[r2SCAN] Hf-Rh-Au compound HfRhAu2 (space group No. 129): 11 component of the elastic stiffness tensor in Voigt notation = 231 GPa, 12 component of the elastic stiffness tensor in Voigt notation = 141 GPa, 13 component of the elastic stiffness tensor in Voigt notation = 158 GPa, 33 component of the elastic stiffness tensor in Voigt notation = 225 GPa, 44 component of the elastic stiffness tensor in Voigt notation = 81.8 GPa, 66 component of the elastic stiffness tensor in Voigt notation = 73.0 GPa
[r2SCAN] Mg-Rh-Zn compound Mg6RhZn (space group No. 139): 11 component of the elastic stiffness tensor in Voigt notation = 112 GPa, 12 component of the elastic stiffness tensor in Voigt notation = 18.0 GPa, 13 component of the elastic stiffness tensor in Voigt notation = 47.3 GPa, 33 component of the elastic stiffness tensor in Voigt notation = 59.7 GPa, 44 component of the elastic stiffness tensor in Voigt notation = 61.2 GPa, 66 component of the elastic stiffness tensor in Voigt notation = 22.5 GPa